Simulation summary

Formula; Space group; Case; Method; Remark; Result
sapphire (aluminum(III) oxide); -; Ti at an interstitial site (Ti_i); DD-RSH-CAM; the guest may have taken a host atom's site; "nearest-neighbour Ti–O distance, charge state +4 1.80 angstrom; nearest-neighbour Ti–O distance, charge state +3 1.91 angstrom"
B-Ta2O5; C2/c; interstitial Ti; DFT-r2SCAN; -; "nearest-neighbour Ti–O distance, charge state +4 1.86 angstrom; nearest-neighbour Ti–O distance, charge state +3 1.90 angstrom"
hexagonal lanthanum sesquioxide; P-3m1, No. 164; Ti at an interstitial site (Ti_i); DFT-HSE06; -; "nearest-neighbour Ti–O distance, charge state +4 1.78 angstrom; nearest-neighbour Ti–O distance, charge state +2 2.22 angstrom; nearest-neighbour Ti–O distance, charge state +1 2.29 angstrom; nearest-neighbour Ti–O distance, charge state -2 2.20 angstrom"
monoclinic tungstia; P21/c, No. 14; Ti dopant on a W site (TiW); DD-RSH-CAM; this charge state isn't settled; "nearest-neighbour Ti–O distance, charge state +2 1.76 angstrom; displacement of Ti from the lattice site in charge state +2 0.64 angstrom; nearest-neighbour Ti–O distance, charge state +1 1.77 angstrom; displacement of Ti from the lattice site in charge state +1 0.49 angstrom; nearest-neighbour Ti–O distance, charge state -2 1.73 angstrom; displacement of Ti from the lattice site in charge state -2 0.07 angstrom"
HfSiO4; I41/amd; Ti on Si's site; DD-RSH-CAM; -; "nearest-neighbour Ti–O distance, charge state -2 1.92 angstrom; displacement of Ti from the lattice site in charge state -2 0.01 angstrom"
periclase (magnesium monoxide); -; Ti at an interstitial site (Ti_i); DFT-HSE06; -; "nearest-neighbour Ti–O distance, charge state +3 1.91 angstrom; nearest-neighbour Ti–O distance, charge state +2 1.83 angstrom; nearest-neighbour Ti–O distance, charge state +1 1.97 angstrom; nearest-neighbour Ti–O distance, charge state 0 1.76 angstrom"
α-tellurium(IV) oxide; P41212, No. 92; Ti dopant on a Te site (TiTe); DFT-HSE06; this charge state isn't settled; "nearest-neighbour Ti–O distance, charge state +3 1.67 angstrom; displacement of Ti from the lattice site in charge state +3 0.94 angstrom; nearest-neighbour Ti–O distance, charge state 0 1.74 angstrom; displacement of Ti from the lattice site in charge state 0 0.28 angstrom; nearest-neighbour Ti–O distance, charge state -2 1.78 angstrom; displacement of Ti from the lattice site in charge state -2 0.42 angstrom"
beta-Ga2O3; C2/m; interstitial Ti; DD-RSH-CAM; -; "nearest-neighbour Ti–O distance, charge state +4 1.82 angstrom; nearest-neighbour Ti–O distance, charge state +3 1.88 angstrom; nearest-neighbour Ti–O distance, charge state +2 1.86 angstrom"
rutile tin(IV) oxide; -; Ti dopant on a Sn site (TiSn); DFT-HSE06; -; "nearest-neighbour Ti–O distance, charge state +2 1.83 angstrom; displacement of Ti from the lattice site in charge state +2 0.32 angstrom"
triclinic hafnium zirconate; P-1, No. 2; Ti at an interstitial site (Ti_i), atomically ordered alloy; DD-RSH-CAM; -; "nearest-neighbour Ti–O distance, charge state +4 1.80 angstrom; nearest-neighbour Ti–O distance, charge state +3 1.90 angstrom; nearest-neighbour Ti–O distance, charge state +2 1.92 angstrom; nearest-neighbour Ti–O distance, charge state +1 2.00 angstrom; nearest-neighbour Ti–O distance, charge state 0 2.01 angstrom"
YAG (Y3Al5O12); Ia-3d; Ti on Y's site; DFT-HSE06; -; "nearest-neighbour Ti–O distance, charge state +1 2.02 angstrom; displacement of Ti from the lattice site in charge state +1 0.41 angstrom; nearest-neighbour Ti–O distance, charge state 0 2.17 angstrom; displacement of Ti from the lattice site in charge state 0 0.01 angstrom; nearest-neighbour Ti–O distance, charge state -1 2.30 angstrom; displacement of Ti from the lattice site in charge state -1 0.01 angstrom"
monoclinic ZrO2; P21/c; Ti on Zr's site; DFT-HSE06; this charge state isn't settled; "nearest-neighbour Ti–O distance, charge state -2 2.14 angstrom; displacement of Ti from the lattice site in charge state -2 0.06 angstrom"